First-principles data

BiScO3 in P3m1 by GGA-PBEsol -> formation energy from the elements -2.29 eV per atom
trigonal CSi₂ in P3m1 by PET-OMAD-S (machine-learned potential) -> formation energy from the elements 0.19 eV per atom
trigonal ordered W₀.₂₅Mo₀.₇₅N in P-3m1 by GGA-PBE (remark: doubtful: it includes the strain energy of another functional's geometry) -> formation energy from the elements -0.34 eV per atom
hexagonal SnWS₄ in P-6m2 by r²SCAN (remark: doubtful: it includes the strain energy of another functional's geometry) -> formation energy from the elements -0.44 eV per atom
GeSiO4 in Pmma by r²SCAN -> formation energy from the elements -2.33 eV per atom
monoclinic TiPt₃Si₄ in Pm by GGA-PBEsol (remark: doubtful: it includes the strain energy of another functional's geometry) -> formation energy from the elements -0.68 eV per atom
trigonal Hf₄Mo₂CN₅ in P-3m1 by PW91 -> formation energy from the elements -1.18 eV per atom
delta-GaSe in P63mc by PET-OMAD-S (machine-learned potential) (remark: doubtful: it includes the strain energy of another functional's geometry) -> formation energy from the elements -0.55 eV per atom [experiment: GaSe (phase not stated): formation enthalpy = -158.99 kJ/mol (298 K)]
hexagonal SrLi₉Co₂ in P6/mmm by LAK (remark: doubtful: it includes the strain energy of another functional's geometry) -> formation energy from the elements 0.28 eV per atom
monoclinic YScIn₂N₄ in Pm by LAK (remark: doubtful: it includes the strain energy of another functional's geometry) -> formation energy from the elements -0.94 eV per atom
hexagonal InGa₂N₃ in P6₃mc by SevenNet-l3i5+D3(BJ) (machine-learned potential) -> formation energy from the elements -0.35 eV per atom
rhombohedral Zr₃N in R-3c by GGA-PBEsol -> formation energy from the elements -1.02 eV per atom
Pb3SnTi2O9 in P4/mmm by MACE-MPA-0 (machine-learned potential) -> formation energy from the elements -2.12 eV per atom
high-temperature tetragonal niobyl phosphate, started as P4/n by MACE-MPA-0+D3(BJ) (machine-learned potential) -> formation energy from the elements -2.61 eV per atom
monoclinic Hf₄PtCd in C2/m by r²SCAN -> formation energy from the elements -0.43 eV per atom
monoclinic Hf₅NbN₆ in C2/m by GGA-PBEsol -> formation energy from the elements -1.87 eV per atom
tetragonal MoWO₅ in I4mm by r²SCAN (remark: doubtful: it includes the strain energy of another functional's geometry) -> formation energy from the elements -1.98 eV per atom
monoclinic RuWTi₂O₈ in Cm by r²SCAN -> formation energy from the elements -2.47 eV per atom
cubic niobium(III) nitride by GGA-PBE -> formation energy from the elements -0.98 eV per atom [experiment: NbN (phase not stated): formation enthalpy = -59 kcal/mol, or -1.28 eV/atom (298 K)]
monoclinic GeSi₂O₆ in C2 by SevenNet-l3i5+D3(BJ) (machine-learned potential) -> formation energy from the elements -2.42 eV per atom
Sn3S5Se in Cm by PBE+D3(BJ) -> formation energy from the elements -0.50 eV per atom
TaSi2C3 in P3m1 by rVV10 (remark: doubtful: it includes the strain energy of another functional's geometry) -> formation energy from the elements 0.01 eV per atom
tetragonal MnFe₄SiP₂ in I4/mcm by GGA-PBE -> formation energy from the elements -0.31 eV per atom
trigonal IrAgCu in P3m1 by r²SCAN (remark: doubtful: it includes the strain energy of another functional's geometry) -> formation energy from the elements 0.19 eV per atom